Simulation summary

Within r2SCAN meta-GGA, Na2B4O6(C2O4) [P1] is found to have a formation energy of -2.11 eV per atom.
Within DFT (PBE), Heusler ScNi2Sn is found to have a formation energy of -0.55 eV per atom.